Computed values

| formula | symmetry | method | result |
|---|---|---|---|
| KFe2Al3Si2O10(OH)2 | P1, triclinic | r²SCAN+U | average volume of potassium atoms by Bader partitioning 20.6 Å3; average volume of iron atoms by Bader partitioning 9.5 Å3; average volume of aluminum atoms by Bader partitioning 3.4 Å3; average volume of hydrogen atoms by Bader partitioning 2.6 Å3; average volume of silicon atoms by Bader partitioning 2.8 Å3; average volume of oxygen atoms by Bader partitioning 15.8 Å3 |
| ordered ScSe0.8S0.2 | Immm, orthorhombic | r²SCAN | average volume of scandium atoms by Bader partitioning 11.4 Å3; average volume of selenium atoms by Bader partitioning 28.8 Å3; average volume of sulfur atoms by Bader partitioning 25.8 Å3 |
| Nb3Mo5 | Im-3m, cubic | r²SCAN | average volume of niobium atoms by Bader partitioning 14.7 Å3; average volume of molybdenum atoms by Bader partitioning 17.4 Å3 |
| Sc12PdIn3 | P4/mmm, tetragonal | r²SCAN | average volume of scandium atoms by Bader partitioning 16.5 Å3; average volume of palladium atoms by Bader partitioning 36.2 Å3; average volume of indium atoms by Bader partitioning 40.5 Å3 |